Calculated properties

the TiSi(100) surface (space group Cmmm) (12.6 Å thick) was studied in r2SCAN+rVV10 (remark: doubtful: it includes the strain energy of another functional's geometry), where its surface formation energy equals 1.82 J m-2.